| Compound | Method | Remark | Energy change of the surface reaction, each species adsorbed on its own [eV] |
|---|---|---|---|
| reaction Al(CH3CH(CH2)CH3)(EtCp)* → Al(CH3CH(CH2)CH3)* + (EtCp)* on Al-terminated RuAl(100) | r2SCAN+rVV10//rev-vdW-DF2 | this method puts whole depositions too far uphill | 0.60 |
| the reaction HCOOH* + F* → HCOO* + HF* on W(110) | optB88-vdW//rev-vdW-DF2 | not checked against measurements | 0.58 |